Q: What does HSE06 give for Al5In3 (Amm2) (remark: doubtful: it includes the strain energy of another functional's geometry)?
A: The ΔE_mix vs. P63/mmc Al and P63/mmc In is 155.5 meV atom⁻¹.

Q: What does PBEsol give for a neutral vacant Br site (Vac_{Br}) in KSrBr3 (R-3) (30-atom host supercell)?
A: The total magnetization of the cell is 1 μ_B and the largest single-site spin moment (m_max) is 0.056 μ_B.

Q: What does BEEF-vdW give for Cl substituting for O (site 2 of 3) in BaCaHf2O6 (Imm2) (1 in 18)?
A: The computed widest DOS gap near the Fermi level EF is 4.022 eV and the computed energy separation between the highest filled and lowest empty states is 0.000 eV.

Q: What does SevenNet-0 (machine-learned potential) give for Mg3Pt7 (C2/m)?
A: The formation energy per atom is -0.62 eV/atom.